Computed values

reduced-density amorphous InGaZnO4 (ρ = 5.24 g cm⁻³), Zn atom (with a share of the trapped electrons; neighbours O at 1.90, 1.93, 1.97 and 2.24 Å; nearest metal Ga at 3.19 Å; 2.46 Å from the defect) at an O vacancy (charge 0; the missing O was bonded to 2 In and 2 Zn; nearest metals In at 1.8 Å, In at 2.2 Å, Zn at 2.5 Å and Zn at 2.6 Å) by HSE06 ΔSCF on r²SCAN geometries (remark: not checked against measurements; a learned potential made the glass) -> zinc 2p core-level binding energy minus its mean value in the film without defects 0.31 eV